First-principles data

Lu2AlGaC2 in Pm, no. 6; DFT-LDA; density of states within about 0.4 eV of the Fermi level 0.128 states/eV per atom
Hf4RuRh3 in I4/mmm, no. 139, Nb incorporated on the Hf sublattice, 1 out of 16; SOGGA; density of states within about 0.4 eV of the Fermi level 0.809 states/eV per atom
Pt5NiAs in Pmmm, no. 47, Si incorporated on the As sublattice, 1 out of 4; r2SCAN meta-GGA (remark: doubtful: the cells may be in different spin or electronic states, so their differences needn't come from the stated change); density of states within about 0.4 eV of the Fermi level 0.650 states/eV per atom; largest spin moment on one atom 1.362 μB
Pt2In3 in P-3m1, no. 164; DFT-LDA; density of states within about 0.4 eV of the Fermi level 0.236 states/eV per atom
MgZr2Al in I4/mmm, no. 139, neutral Mg vacancy, 32-atom supercell; HSE06 hybrid DFT; density of states within about 0.4 eV of the Fermi level 0.694 states/eV per atom
Hf2CrSi2 in P4/mbm, no. 127, W incorporated on the Cr sublattice, 1 out of 6; r2SCAN+rVV10; density of states within about 0.4 eV of the Fermi level 0.426 states/eV per atom
Nb5Mo7Pt2Al2 in Pm, no. 6, neutral Al vacancy (next to 7 Mo and 5 Nb), 32-atom supercell; DFT (PBEsol); density of states within about 0.4 eV of the Fermi level 0.966 states/eV per atom
SrIr2Ge2 in I4/mmm, no. 139; optB88-vdW; density of states within about 0.4 eV of the Fermi level 0.283 states/eV per atom
Mo6SbAs in Pm-3, no. 200; r2SCAN meta-GGA; density of states within about 0.4 eV of the Fermi level 0.655 states/eV per atom; shear modulus (Hill average) 99.49 GPa; Young's modulus (Hill average) 262.2 GPa; energy of mixing from Mo3As and Mo3Sb in the Pm-3n structure 22.58 meV/atom; Poisson's ratio (Hill average) 0.318; longitudinal speed of sound in a polycrystal 6.064 km/s
LaIrCu in C2/m, no. 12; BLYP; density of states within about 0.4 eV of the Fermi level 0.546 states/eV per atom
Mg2PtPd in Cmmm, neutral Pt vacancy, 32-atom cell; r2SCAN meta-GGA; density of states within about 0.4 eV of the Fermi level 0.255 states/eV per atom
Sc3RuCo2Ga3 in P31m, no. 157, neutral Ga antisite on the Co site, 27-atom supercell; r2SCAN+rVV10; density of states within about 0.4 eV of the Fermi level 0.679 states/eV per atom; spin polarisation near the Fermi level -16.19 %; net spin moment of the cell 2.861 μB; largest spin moment on one atom 1.231 μB
LaScAl4 in F-43m; WC; density of states within about 0.4 eV of the Fermi level 0.619 states/eV per atom
V3Te2 in I4/mmm, no. 139, neutral vanadium vacancy (9-fold site), 25-atom supercell; vdW-DF2; density of states within about 0.4 eV of the Fermi level 0.799 states/eV per atom
Ca2CuGe2 in C2/m, no. 12, Hf incorporated on the Ca sublattice (11-fold site), 1 out of 12; DFT (PBEsol); density of states within about 0.4 eV of the Fermi level 0.308 states/eV per atom
Sr3Al2SnO9 in P-3m1, no. 164, neutral Sr vacancy (site 2 of 2), 45-atom supercell; DFT (PBEsol); density of states within about 0.4 eV of the Fermi level 0.704 states/eV per atom